PdAuAgIn (Pmmm)
functional: TPSS
volume per atom: 17.4 Å^3/atom

HfNbC (Pmn21)
functional: r2SCAN+SOC
volume per atom: 15.2 Å^3/atom

K3ZnF6 (P-1)
functional: DFT-PBEsol
heat of formation: -2.39 eV atom⁻¹

Mg4ZnO5 (R-3m), P = 3 GPa
functional: DFT-HSE06
calculated Eg: 5.44 eV

BeCdGeS3O (P1), +1% biaxial strain in the (010) plane
functional: DFT-r2SCAN
static dielectric constant ε0: 9.4

YRhC2 (Amm2), +1% uniaxial strain along [010]
functional: DFT-r2SCAN
d_max from Rh to its first coordination shell: 2.132 Å
mean transverse strain ε_trans: -0.386 %

BiSbSiO5 (Cm)
functional: MACE-MPA-0+D3(BJ) (machine-learned potential)
speed of sound (shear waves, polycrystal): 2.537 km/s
Debye temperature from elastic constants: 347.4 K

Mg3ZnO4 (Pm-3m)
functional: DFT (LDA)
heat of formation: -2.81 eV atom⁻¹